We ran r²SCAN with independent particles and G0W0's gap, at long wavelengths on zircon-type yttrium orthovanadate (single point on the r2SCAN geometry) and found that its refractive index is 1.99 and its birefringence is 0.159. In the lab, it shows a refractive index of 1.97 (at 800 nm) and a size of the birefringence of 0.23 (tetragonal, single crystal, at 589 nm). When chalcopyrite AgInSe2 in I-42d (on the r2SCAN+rVV10 structure) is calculated with r²SCAN+rVV10 with independent particles and G0W0's gap (remark: at long wavelengths), the refractive index is 2.71 and the birefringence is 0.00863. Measurements on it find a refractive index of 2.62 (chalcopyrite, at 10600 nm) and a size of the birefringence of 0.003 (ne > no). We ran r²SCAN with independent particles and G0W0's gap, at 589 nm on chalcopyrite copper gallium sulfide (single point on the r2SCAN geometry) and found that its refractive index is 2.81 and its birefringence is 0.0153. As measured, it has a refractive index of 2.67 (chalcopyrite) and a size of the birefringence of 0.0057 (ne < no).